Calculated properties

t-phase Hf0.5Zr0.5O2 (P42/nmc) with 3.12% Mg (cation-site basis) and 1.56% compensating O vacancies (O-site basis), clamped to the polar phase's (111) plane at +3% biaxial strain, in its own lowest orientation, one quasi-random Zr16Hf15MgO63 cell / r2SCAN+rVV10 (remark: the tetragonal cell is distorted, and is tetragonal only on average) / effective CN of Mg: 4.6 / mean bond distance of Mg to its bonded neighbours: 2.051 Å / effective CN of Hf: 6.4 / mean bond distance of Hf to its bonded neighbours: 2.129 Å / effective CN of Zr: 6.4 / mean bond distance of Zr to its bonded neighbours: 2.144 Å